formula	system	theory	remark	mean ICOHP of the intact O–Sr back bonds before modification, for surface O bonded to 1 H of the added atoms [eV]	⟨ICOHP⟩ of intact O–Sr backbonds, after modification, surface O with 1 added H [eV]
reconstructed hydroxylated tetragonal SrTiO₃(001), SrO-terminated, with OH bridging two Sr and lattice OH, after adsorbing 1.7 HCl per nm²	surface area of 1.21 nm² per cell	r²SCAN+rVV10	a rebuilt layer, which a real surface needn't reach; from a provisional projection	-1.12	-0.87